1. surface reaction CH3CH2CH2C_ads → CH3CH2CHC_ads + H_ads on single-crystal W(110): rev-vdW-DF2 (remark: not checked against measurements) Δ_rE for separately adsorbed species -0.17 eV